Relaxed structures from a DFT study of a free-standing 1.24 nm thick (010) film of TiSi2 (Fddd); with a the shortest axis and c the longest, 18 atomic layers, both faces Si-terminated and cut 0.72 Å above the next Ti layer, with 4.9 O atoms/nm² adsorbed in an ordered layer on the top face

They can include metastable forms, forms that only their symmetry keeps from distorting, and reference structures, such as a clean host or a free molecule. Many lattices were held, and may come from another functional.

A film (1 O, 12 Si and 6 Ti atoms), relaxed in PBEsol:
19
Lattice="4.7813 0 0 2.3906 4.2622 0 0 0 26.7" pbc="T T F"
Si 4.992 3.991 7.697
Ti 3.498 2.063 8.273
Si 0.028 0.003 8.908
Si 5.891 2.165 9.417
Ti 2.328 0.033 10.31
Si 3.544 2.146 10.976
Si 4.736 0.021 11.591
Ti 5.928 2.155 12.257
Si 2.349 0.03 13.024
Si 3.541 2.157 13.649
Ti 4.747 0.037 14.381
Si 5.953 2.158 15.085
Si 2.349 0.023 15.675
Ti 3.555 2.133 16.379
Si 4.774 0.02 17.121
Si 5.866 2.173 17.723
Ti 2.432 0.085 18.525
Si 3.084 2.545 19.092
O 3.134 1.08 19.913

A film (1 O, 12 Si and 6 Ti atoms), relaxed in PBEsol:
19
Lattice="4.7813 0 0 2.3906 4.2622 0 0 0 26.7" pbc="T T F"
Si 5.063 4.043 7.727
Ti 3.548 2.132 8.305
Si 0.081 0.074 8.94
Si 5.939 2.237 9.458
Ti 2.377 0.104 10.338
Si 3.589 2.219 11.008
Si 4.777 0.096 11.623
Ti 5.968 2.234 12.288
Si 2.386 0.103 13.054
Si 3.577 2.24 13.679
Ti 4.775 0.107 14.413
Si 5.954 2.249 15.116
Si 2.39 0.126 15.707
Ti 3.573 2.278 16.407
Si 4.748 0.127 17.155
Si 1.264 2.236 17.76
Ti 2.307 0.059 18.555
Si 4.027 1.868 19.118
O 3.996 3.328 19.945

A film (1 O, 12 Si and 6 Ti atoms), relaxed in r2SCAN:
19
Lattice="4.7813 0 0 2.3906 4.2622 0 0 0 26.7" pbc="T T F"
Si 5.137 4.001 7.666
Ti 3.538 2.139 8.266
Si 0.065 0.085 8.937
Si 5.923 2.242 9.417
Ti 2.364 0.114 10.295
Si 3.586 2.224 11.006
Si 4.768 0.098 11.594
Ti 5.961 2.236 12.278
Si 2.377 0.105 13.054
Si 3.569 2.24 13.668
Ti 4.766 0.107 14.42
Si 5.945 2.248 15.142
Si 2.383 0.123 15.699
Ti 3.563 2.275 16.428
Si 4.735 0.125 17.182
Si 6.026 2.238 17.775
Ti 2.313 0.075 18.591
Si 4.085 1.864 19.188
O 4.015 3.321 19.989
